- Al(CH3)ClF on Al-terminated D0₂₃-ZrAl3(110): rev-vdW-DF2 shortest bond from adsorbate Al to surface Al 2.90 Å, shortest bond from adsorbate Al to surface Zr 2.93 Å, shortest bond from adsorbate Cl to surface Al 2.35 Å, shortest bond from adsorbate F to surface Al 1.87 Å, Al-C bond length within the adsorbate 1.97 Å, C-H bond length within the adsorbate 1.10 Å
- Al(CH3CH(CH2)CH3)2(dmap) adsorbed on Al-terminated Ni2Al3(10-11), dmap: 1-dimethylamino-2-propoxide: rev-vdW-DF2 shortest bond from adsorbate Al to surface Al 2.72 Å, shortest bond from adsorbate O to surface Al 1.88 Å, shortest bond from adsorbate N to surface Al 2.23 Å, Al-C bond length within the adsorbate 2.02 Å, longest C-C bond length within the adsorbate 1.54 Å, Al-O bond length within the adsorbate 1.93 Å
- atomic Al adsorbed on Al-terminated γ-TiAl(110) precovered with 17.5 Al per nm², 1.37 nm² cell: rev-vdW-DF2 shortest bond from adsorbate Al to surface Al 2.71 Å
- Al(EtCp)(CH3)2 adsorbed on Al-terminated NiAl(100): rev-vdW-DF2 (remark: an adsorbate's ring lies on the surface, and has nearly left its metal) shortest bond from adsorbate Al to surface Al 2.67 Å, shortest bond from adsorbate C to surface Al 2.03 Å, longest Al-C bond length within the adsorbate 2.38 Å, longest C-C bond length within the adsorbate 1.57 Å